Calculated properties

* theta-Al$_2$O$_3$(110) slab (C2/m, No. 12), 5.7 Å thick: PBE0@PBE calculated bandgap 6.39 eV [measured: bulk Al2O3 (θ, C2/m): band gap = 7.4 eV]
* triclinic SiGe (P1, No. 1), Mn$_\text{Si}$ center (site 5 of 5), substituted fraction x = 1/15: DFT-r2SCAN calculated E$_{LUMO}$ − E$_{HOMO}$ 0.000 eV
* hexagonal SiSn(11$\bar{2}$0) slab (P6$_3$mc, No. 186), H-capped slab of thickness 8.5 Å: HSE06@PBE calculated bandgap 2.07 eV
* ScInAlN3 (P3m1), neutral In vacancy, 24-atom cell: DFT (LDA) mean outward relaxation of the nearest neighbours around the defect 0.094 Å, maximum host-atom displacement 0.112 Å
* orthorhombic SrCu$_2$O$_3$(100) slab (Pmmn, No. 59), 9.9 Å thick: PBE+D3(BJ) (remark: doubtful: it includes the strain energy of another functional's geometry) surface formation energy 1.10 J m⁻²
* B2 ScAg (Pm-3m), (110) surface, 12.0 Å film: DFT-PBE WF 3.61 eV
* monoclinic Si$_5$GeN$_8$ (Pm, No. 6), V$_\text{N}^{0}$ center (site 2 of 8), 28-atom cell, chemical potentials of the pure elements: MACE-MPA-0+D3(BJ) (machine-learned potential) formation energy E$_f$ 4.77 eV
* hexagonal In$_2$TeSe (P6$_3$mc, No. 186): DFT-HSE06 calculated max. energy gap near E$_F$ 0.913 eV, calculated E$_{LUMO}$ − E$_{HOMO}$ 0.913 eV
* monoclinic Co$_2$GeS$_2$Se(001) slab (P2$_1$, No. 4), 16.6 Å thick: DFT-PBEsol electron affinity (EA) 4.94 eV
* monoclinic W$_4$S$_3$O$_5$ (Cm, No. 8), sheet, number of layers: 2: HSEsol calculated minimum direct band gap 1.927 eV
* orthorhombic Hf$_3$C$_2$N(001) slab (Immm, No. 71), 14.6 Å thick: DFT-PBE (remark: doubtful: it includes the strain energy of another functional's geometry) surface formation energy 4.11 J m⁻²
* Hf3SnZr4S16 (C2/m): rev-vdW-DF2 heat of formation -1.61 eV/atom
* trigonal Ga$_2$PAs(11$\bar{2}$0) slab (P3m1, No. 156), 5.9 Å thick: HSE06@PBE electron affinity (EA) 4.29 eV
* rocksalt TiN(110) slab, 4.5 Å thick: DFT-PBEsol average nearest-neighbor distance 2.043 Å, film thickness t from the outermost nuclear positions 2.932 Å, minimum interatomic distance 1.997 Å
* graphite (C) (P63/mmc), Ge substituting for C (site 1 of 2), 1 in 36: DFT-HSE06 (remark: doubtful: the k-points may have missed a band edge, or a crossing of bands) calculated E$_{LUMO}$ − E$_{HOMO}$ 0.182 eV
* delafossite AgAlO$_2$(11$\bar{2}$0) slab (R$\bar{3}$m, No. 166), 5.8 Å thick: SevenNet-l3i5 (machine-learned potential) surface formation energy 0.96 J m⁻²